DFT results

crystal  space group  theory  mean spins with what they induce (Eu) [μB]
KEuBr₃  Cmcm  r²SCAN+U  6.97